Formula & Space group & Method & K$_0$ [GPa] \\
\hline
InCs$_2$Br$_5$ & P4/mmm & vdW-DF3-opt2 & 13 \\
Ir$_2$Ru$_2$SrBaO$_{12}$ & C2 & MACE-MPA-0 (machine-learned potential) & 82 \\
MoNb$_5$C$_6$ & P-62m & HSE06 & 308 \\
Ag$_4$Nb$_3$HfGe$_8$ & I4mm & PET-OMat-S (machine-learned potential) & 113 \\
Ni8B3C & P422 & PBEsol & 281 \\
Au$_4$Pt$_2$Ca & I4/mmm & r²SCAN & 145 \\
Ga$_3$AlCd$_4$As$_4$S$_4$ & R3m & PBEsol & 65 \\
CaGe$_3$S$_4$ & Pm & rVV10 & 45 \\
Zr$_4$Mg$_5$ & I4/mmm & PET-OMAD-S (machine-learned potential) & 55 \\
MoTa$_2$N$_3$ & P-62m & PET-OMAD-S (machine-learned potential) & 314 \\
Mn3Co2Pt3Ni4 & P4mm & PBEsol & 201 \\
Ag$_5$Pd$_2$La$_4$ & P2/m & MACE-MPA-0 (machine-learned potential) & 53 \\